A neutral Ti vacancy in MgTi2C [P63/mmc] (32-atom cell, from the pure elements) was studied in r2SCAN, where its defect formation energy equals 4.26 eV.
Within PBEsol, beta-Co is found to have a lattice constant a of 3.461 Å, a density of 9.445 g/cm³, a mean distance to the nearest neighbour of 2.447 Å and a shortest distance between two atoms of 2.447 Å. In experiments on it, a = 3.552 Å (α, fcc, phase stable above 400 C) and the density is 8.7 g/cm³ (β, 293 K).
FrRbMnF₆ [F4̄3m, No. 216] was studied in PBEsol, where its energy of formation equals -2.70 eV/atom.
Within SevenNet-0 (machine-learned potential), Co₂NiCu₃ [P3m1, No. 156] is found to have a volume of 11.3 Å³/atom.
Within HSE03, InGa₂AlO₆ [R3̄, No. 148] is found to have a theoretical smallest direct gap of 4.436 eV and a hole mass (harmonic mean over directions) of 1.732 m_e.
Within MACE-MPA-0 (machine-learned potential), Sr₂InGa₃O₈ [R3̄m, No. 166] is found to have a transverse speed of sound in a polycrystal of 2.503 km/s and an elastic Debye temperature of 350.8 K.
The (100) surface plane of TiNbGe [P4/nmm, No. 129] (10.8 Å thin film) was studied in HSE06, where its work function equals 3.93 eV.
Within WC, the point defect Ge_B in H₄CuBO₄Cl [P4/n, No. 85] (on 1 of 4 sublattice sites) is found to have a theoretical widest gap near the Fermi level of 2.124 eV and a theoretical gap between filled and empty levels of 0.000 eV.
Within r2SCAN, the (100) surface of LaSc2Rh9 [C2/m] (12.6 Å film) is found to have a work function of 4.34 eV.
A neutral V vacancy (3-fold site) in Ta2NbV3N6 [P-6] (36-atom cell) was studied in r2SCAN, where its mean outward shift of the defect site's first shell of neighbours equals 0.064 Å and its largest shift of a host atom equals 0.137 Å.
The point defect Cr_Ru in PdRuF₆ [R3̄, No. 148] (on 1 of 4 sublattice sites) was studied in LDA, where its density of states within about 0.4 eV of the Fermi level equals 0.665 states/eV per atom, its spin polarisation near the Fermi level equals -12.40 %, its net spin moment of the cell equals 2.049 μB and its largest spin moment on one atom equals 2.021 μB.
Within r2SCAN, Ba2ZnGa4Si3 [P-4m2] is found to have a density of states within about 0.4 eV of the Fermi level of 0.261 states/eV per atom.
Within r2SCAN, the point defect Mo_Nb (site 3 of 4) in ordered Ta₀.₃₇₅Nb₀.₆₂₅P [Amm2, No. 38] (on 1 of 10 sublattice sites) is found to have a substitution energy of 0.86 eV.
Within HSE06, the point defect Mg_Ag in YAgAl [P3m1, No. 156] (on 1 of 18 sublattice sites) is found to have a density of states within about 0.4 eV of the Fermi level of 0.402 states/eV per atom.
The (110) surface of Zr3NbPd2 [P4/mmm] (9.5 Å film) was studied in r2SCAN, where its surface energy equals 1.71 J/m2.
The point defect Mo_Ir in Sr₅Ir₃O₁₂ [P6̄2m, No. 189] (on 1 of 6 sublattice sites) was studied in r²SCAN+D3(BJ) (remark: doubtful: the cells may be in different spin or electronic states, so their differences needn't come from the stated change), where its substitution energy equals -5.10 eV.
The (010) surface of Pt4Pd3 [Immm] (5.9 Å film) was studied in HISS, where its density of states within about 0.2 eV of the Fermi level equals 1.043 states/eV per atom.
Within CHGNet 0.3.0 (machine-learned potential), LaIrCoO6 [P312] is found to have a shear modulus (Hill average) of 23.47 GPa, a Young's modulus (Hill average) of 64.33 GPa, an elastic constant C11 of 138.4 GPa, an elastic constant C12 of 81.51 GPa, an elastic constant C13 of 61.59 GPa and an elastic constant C33 of 89.42 GPa.
Within HSE06, Sn substituting for Ti in B2 TiRu [Pm-3m] (1 in 16) (remark: doubtful: it includes the strain energy of another functional's geometry) is found to have a substitution energy of 0.78 eV.
Within HSE06+D3, CaSb₂F₁₂ [P1̄, No. 2] is found to have a theoretical band gap of 7.39 eV.
The (100) surface of Ga2AsSb [P21] (11.4 Å film) was studied in r2SCAN, where its surface energy equals 0.19 J/m2.
Within HSE06, the (0001) surface plane of Ba₃Sr₃Ca [P6₃/m, No. 176] (10.3 Å thin film) (remark: doubtful: it includes the strain energy of another functional's geometry) is found to have a surface energy of 0.33 J/m2.
alpha-Sr₂VO₄ was studied in vdW-DF, where its density of states within about 0.4 eV of the Fermi level equals 0.288 states/eV per atom, its spin polarisation near the Fermi level equals 80.13 % and its largest spin moment on one atom equals 0.783 μB.
The (112̄0) surface plane of ordered ScTe₀.₅S₀.₅ [P6₃/mmc, No. 194] (3.8 Å thin film) was studied in HISS, where its theoretical band gap equals 0.00 eV.
P substituting for Ge (next to 3 Si and 1 Sn) in SnSi5Ge6 [P2] (1 in 12) was studied in LDA, where its theoretical gap between filled and empty levels equals 0.000 eV.
Nb₂RhCo₂ [P4/mbm, No. 127] was studied in PBEsol (remark: without LO-TO splitting), where its top optical phonon equals 325 cm-1.
MnCuGa [P-6m2] was studied in AM05 (remark: doubtful: it includes the strain energy of another functional's geometry), where its energy of formation equals -0.02 eV/atom.
Within r2SCAN, vanadium substituting for Fe in perovskite SrFeO₃ (on 1 of 7 sublattice sites) is found to have a substitution energy of -4.23 eV.
The point defect v_Ge⁰ (7-fold site) in Na₅GaGe₂ [P2₁/m, No. 11] (32-atom host supercell, chemical potentials taken from the elemental phases) was studied in SevenNet-0+D3(BJ) (machine-learned potential) (remark: doubtful: a label or description may not fit the structure that was computed), where its defect formation energy equals 0.66 eV.
The point defect Sn_Al (site 1 of 4) in Al₂BP₃ [Cm, No. 8] (on 1 of 24 sublattice sites) was studied in HSE06, where its theoretical widest gap near the Fermi level equals 1.612 eV and its theoretical gap between filled and empty levels equals 0.000 eV.
The point defect v_B⁰ in wurtzite BP (B-rich case, periodic cell with 36 atoms) was studied in AM05 (remark: doubtful: it includes the strain energy of another functional's geometry), where its defect formation energy equals 3.72 eV.
HfZrN₂O [I4mm, No. 107] was studied in PBEsol (remark: doubtful), where its hole mass (harmonic mean over directions) equals 0.581 m_e.